RPBE predicts that diffusion of the Si self-interstitial along the (112)[1-10] symmetric tilt grain boundary in C11b WSi2 (remark: not checked against measurements) has a migration barrier in the easiest direction minus the bulk's, plus the segregation energy of -3.50 eV.